When the etch step (*O)3Si(NH2) + HF(g) + H2O(g) → (*O)2SiF(NH2) + *OH + H2O(g) (HF breaking the Si-O back bond, with H2O as the proton's relay) on α-cristobalite SiO$_2$(101) surface with 4.9 single silanols/nm² (supercell cross-section 1.63 nm²) is calculated with HSE06-D3(BJ)//r2SCAN+rVV10 (remark: r2SCAN+rVV10 missed its lab check on barriers; a proton is already shared or passed in the adsorbed state; other bonds change too), the activation energy E$_a$ with respect to the adsorbed reactant state is 1.45 eV.

When the reaction O-H* + SiH(NMe2)3 → O-SiH(NMe2)2* + HNMe2 (first ligand exchange) on hydroxylated α-Al2O3(0001), with 5.1 terminal OH and 5.1 bridging OH per nm² (1.37 nm² cell) is calculated with r2SCAN+rVV10 (remark: this method missed its lab check on barriers; a lower path may exist), the energy barrier measured from the adsorbed state is 1.02 eV, the TS energy vs. separated reactants is -0.07 eV, the activation energy of the reverse reaction starting from the adsorbed products is 1.52 eV and the maximum uphill energy along the full pathway through desorption, from any state to any later one is 1.02 eV.

We ran rev-vdW-DF2//r2SCAN+rVV10 on the etch step (*N)2SiF2 + HF(g) + H2O(g) → (*N)SiF3 + *NH + H2O(g) (HF breaking the Si-N back bond, with H2O as the proton's relay; once the site has reacted with 1 HF) on β-Si$_3$N$_4$(10$\bar{1}$0) surface with 4.5 NH$_2$ groups and 4.5 NH groups per nm² (supercell cross-section 1.32 nm²) (remark: r2SCAN+rVV10 missed its lab check on barriers; a lower path may exist) and found that its activation energy E$_a$ with respect to the adsorbed reactant state is 2.06 eV, its E$_{TS}$ (relative to separated reactants) is 0.62 eV and its reverse barrier height measured from the adsorbed product state is 2.16 eV.

When the reaction SiH3* → SiH2* + H* (further dissociation; following SiH3(NiPr2) → SiH3* + NiPr2*; the grafted Si is bonded to one O of the surface) on bare monoclinic HfO2(-111) (1.31 nm² cell) is calculated with RPBE//r2SCAN+rVV10 (remark: not checked against measurements), the E$_a$ is 1.04 eV and the energy barrier in the reverse direction is 0.08 eV.

We ran ωB97M-V//r2SCAN+rVV10 on the reaction Ga(C2H5)3(g) → Ga(C2H5)2* + C2H5* (dissociative adsorption) at two atoms of one trimer (bare As and bare As) on bare InAs(111)B-(2×2) (periodic surface cell, 1.92 nm²) (remark: r2SCAN+rVV10 missed its lab check on barriers) and found that its energy barrier measured from the adsorbed state is 1.64 eV, its TS energy vs. separated reactants is 0.68 eV and its overall barrier height, largest energy difference between any state and a later, higher one is 1.64 eV.

We ran HSE06-D3(BJ)//r2SCAN+rVV10 on the reaction SiH4(g) → SiH3* + H* (dissociative adsorption; SiH3 goes to the Al atom and H to the N atom) at two top atoms that face each other across a trough (bare Al and bare N) on clean AlN(10-10) (1.23 nm² cell) (remark: r2SCAN+rVV10 missed its lab check on barriers) and found that its energy barrier measured from the adsorbed state is 0.56 eV, its TS energy vs. separated reactants is -0.10 eV and its reverse barrier height E$_b$,rev is 1.72 eV.

When the etch step (*Si)2(*SiCl)SiCl + Br(g) → Si-Br-Si, with the radical bridging the two atoms whose bond has parted (Br• breaking the Si-Si dimer bond) on Si(100)-(2×1), with one Cl on each dimer atom (1.18 nm² cell) is calculated with RPBE//r2SCAN+rVV10 (remark: r2SCAN+rVV10 missed its lab check on barriers; a barrierless path may exist; other bonds change too; semilocal DFT tends to lower or remove radicals' barriers; the path was followed in a higher electronic state; the saddle covers only part of the step), the energy barrier from the adsorbed state is 0.52 eV.

We ran rev-vdW-DF2//r2SCAN+rVV10 on the etch step (*Ge)2GeBr2 → the surface without it + GeBr2(g) (GeBr2 leaving; once the site has reacted with 1 HBr) on slab of Ge(111) whose top-layer atoms are each capped with one Br (supercell cross-section 1.25 nm²) (remark: r2SCAN+rVV10 missed its lab check on barriers; includes the relief of any strain from the step before; includes the strain of a crowded layer) and found that its E$_a$ is -0.12 eV, its reverse barrier height measured from the adsorbed product state is 0.57 eV and its largest forward energy span between any two states of the reaction profile, including desorption is 0.49 eV.

When the reaction H2(g) → H* + H* (dissociative adsorption) at the two atoms of one dimer (bare As and bare As) on pristine AlAs(001) c(4×4)β (for the centre dimer of a block in a cell of 1.28 nm²) is calculated with r2SCAN+rVV10 (remark: this method missed its lab check on barriers), the energy barrier measured from the adsorbed state is 2.09 eV and the TS energy vs. separated reactants is 2.06 eV.

When the reaction Ga(CH3)3(g) + H* → Ga(CH3)2* + CH4(g) (exchange with a surface group; the molecule's C atom bonds to the surface group's H atom, and the rest of the molecule stays on the surface) at a surface N adatom on H-covered GaN(0001)-2×2 with N adatoms (1.05 nm² cell) is calculated with rev-vdW-DF2//r2SCAN+rVV10 (remark: not checked against measurements; a lower path may exist), the energy barrier measured from the adsorbed state is 0.99 eV and the maximum uphill energy along the full pathway through desorption, from any state to any later one is 0.99 eV.

When the etch step (*Ge)(*Si)SiH2 → the surface without it + SiH2(g) (SiH2 leaving; once the site has reacted with 1 H2) on (2×1)-reconstructed Si$_{0.5}$Ge$_{0.5}$(100) surface with each dimer atom terminated by one hydrogen atom (at the Si that starts bonded to H at 1.49, H at 1.49, Si at 2.35 and Ge at 2.39 Å, whose 2.39 Å bond breaks, whose 2.35 Å bond breaks, 1.22 nm² cell) is calculated with rev-vdW-DF2//r2SCAN+rVV10 (remark: r2SCAN+rVV10 missed its lab check on barriers; no saddle was found; one random arrangement of the alloy), the E$_a$ is 4.24 eV.

We ran rev-vdW-DF2//r2SCAN+rVV10 on the etch step NF3(g) → 2 F (each on 1 Ti) + NF (on 1 O), with the surface's Ti-O parted (NF3 breaking its N-F bond) on TiO$_2$ (rutile, P4₂/mnm, clean (110) surface) (1.15 nm^2 surface supercell) (remark: not checked against measurements; sensitive to the slab's thickness) and found that its energy barrier from the adsorbed state is 0.46 eV, its E$_{TS}$ relative to the separated reactants is 0.13 eV, its transition-state energy relative to the final state, E$_{TS}$ − E$_{FS}$ is 3.77 eV and its maximum energy climb along the reaction path, from any state to a later one is 0.46 eV.